Simulation summary

At the CCSD(T)//ωB97X-D3(BJ) level, the gas-phase dissociative ionization e⁻ + BMe2(NMe2) → BMe(NMe2)⁺ + CH3 + 2 e⁻ (remark: not checked against measurements) shows a 0 K thermochemical threshold energy of 10.02 eV. At the ωB97M-V//ωB97X-D3(BJ) level, the gas-phase ion-pair formation e⁻ + VOCl2 → VOCl⁺ + Cl⁻ + e⁻ (remark: not checked against measurements) shows a 0 K thermochemical threshold energy of 9.22 eV. At the CCSD(T)//ωB97X-D3(BJ) level, the gas-phase dissociative electron attachment e⁻ + VO(OiPr) → V(OiPr)⁻ + O (remark: not checked against measurements; some of this molecule's thresholds have a large triples correction) shows a 0 K thermochemical threshold energy of 5.84 eV. According to r2SCAN-D4//ωB97X-D3(BJ), the gas-phase dissociative electron attachment e⁻ + IrCp(SMe2) → IrCp⁻ + Me2S (remark: not checked against measurements; a ground state's spin is unsure) has a 0 K thermochemical threshold energy of 1.07 eV. At the PBE0-D3(BJ)//ωB97X-D3(BJ) level, the gas-phase dissociative electron attachment e⁻ + SiMe(NHMe) → SiMe⁻ + NHMe (remark: not checked against measurements) shows a 0 K thermochemical threshold energy of 3.25 eV. According to r2SCAN-D4//ωB97X-D3(BJ), the gas-phase ion-pair formation e⁻ + GeMe3(SiCl3) → GeMe3⁺ + SiCl3⁻ + e⁻ (remark: not checked against measurements) has a 0 K thermochemical threshold energy of 6.79 eV. At the ωB97M-V//ωB97X-D3(BJ) level, the gas-phase dissociative electron attachment e⁻ + cod → C8H11⁻ (SMILES [CH]1/C=C\CC/C=C\C1) + H (parent molecule: 1,5-cyclooctadiene) (remark: not checked against measurements) shows a 0 K thermochemical threshold energy of 3.04 eV. According to ωB97M-V//ωB97X-D3(BJ), the gas-phase dissociative electron attachment e⁻ + CH2=C=CH2 → CH2C≡CH⁻ + H (parent molecule: allene) (remark: not checked against measurements) has a 0 K thermochemical threshold energy of 2.95 eV. According to B2GP-PLYP-D3(BJ)//ωB97X-D3(BJ), WBr⁻ formation by electron attachment to gas-phase WBr$_2$ with loss of a neutral bromine atom (remark: not checked against measurements; includes a large, rough spin-orbit shift; a ground state's spin is unsure) has a 0 K thermochemical threshold energy of 2.41 eV. According to ωB97M-V//ωB97X-D3(BJ), the gas-phase dissociative ionization e⁻ + tBu → CMe2 + CH3⁺ + 2 e⁻ (parent molecule: tert-butyl radical) (remark: not checked against measurements; a ground state's spin is unsure) has a 0 K thermochemical threshold energy of 13.68 eV. According to PBE0-D3(BJ)//ωB97X-D3(BJ), the gas-phase dissociative electron attachment e⁻ + Nb(NtBu)Br3 → NbBr3⁻ + NtBu (remark: not checked against measurements; the double hybrid and the other functionals disagree) has a 0 K thermochemical threshold energy of 3.22 eV. At the B2GP-PLYP-D3(BJ)//ωB97X-D3(BJ) level, the gas-phase dissociative ionization e⁻ + IrMe(CO)3 → IrMe(CO)2 + CO⁺ + 2 e⁻ (remark: not checked against measurements) shows a 0 K thermochemical threshold energy of 15.98 eV. According to r2SCAN-D4//ωB97X-D3(BJ), the gas-phase dissociative electron attachment e⁻ + Ti(NH2)2(NMe2)2 → Ti(NH2)(NMe2)2⁻ + NH2 (remark: not checked against measurements; a ground state's spin is unsure) has a 0 K thermochemical threshold energy of 3.80 eV. At the B2GP-PLYP-D3(BJ)//ωB97X-D3(BJ) level, the gas-phase dissociative ionization e⁻ + TeH(vinyl) → Te(vinyl)⁺ + H + 2 e⁻ (remark: not checked against measurements) shows a 0 K thermochemical threshold energy of 10.78 eV. At the r2SCAN-D4//ωB97X-D3(BJ) level, the gas-phase dissociative electron attachment e⁻ + SnH2Ph → SnH2⁻ + Ph (remark: not checked against measurements) shows a 0 K thermochemical threshold energy of 0.77 eV. At the B2GP-PLYP-D3(BJ)//ωB97X-D3(BJ) level, the gas-phase dissociative electron attachment e⁻ + SnCl2(NHMe2) → SnCl(NHMe2) + Cl⁻ (remark: not checked against measurements) shows a 0 K thermochemical threshold energy of 0.64 eV.